Simulation summary

Si–O bond cleavage in Si(OH)2F-OSi(OH)3 (a cluster model of SiO2) by HF in aqueous solution, explicit solvation by 2 further H2O, 1 mol dm⁻³ etchant, by an associative mechanism by B3LYP-D4/C-PCM (remark: this method missed its lab check) -> free energy difference at 25 °C between the two points that fix the ωB97M-V barrier (upper minus lower) 41.9 kJ mol⁻¹
clean copper (100) surface, ordered monolayer of the alcohol C18H38O (R-OH → RO* + ½ H2, R = octadecyl), 5.26 molecules per square nanometre, with 2 in the computational cell by BEEF-vdW on rev-vdW-DF2 geometries (remark: this kind of calculation missed its lab check; such changes were mostly too negative) -> ΔΦ -1.16 eV
the aqueous cleavage of the Zr-O bond of Zr(OH)3-OZr(OH)3 (a cluster model of ZrO2) by HF2⁻, 2 further explicit waters, etchant at 1 mol/L, an alternative to the lowest path found, a path on which the metal first binds the new group by ωB97M-V/SMD//B3LYP-D4 (remark: this method missed its lab check; the metal has fewer neighbors than in many solids, so may react far more easily than its film; the metal may hold too few waters; ωB97M-V's barriers on metals are below measured ones; forms with a further bridge, which can be much lower, were left out) -> effective activation Gibbs energy at 25 °C (maximum rise above the lowest preceding minimum, reactants included) 65.5 kJ mol⁻¹
wurtzite GaN, Ca on the Ga site next to a Be interstitial defect (Ca_{Ga}–Be_{i}), charge +1, C1 but nearly Cs symmetry, local vibrational mode: the 2nd highest of 9 found about its light atoms by PBEsol at r2SCAN's lattice (remark: further local modes may be missing) -> ν_harm 815 cm⁻¹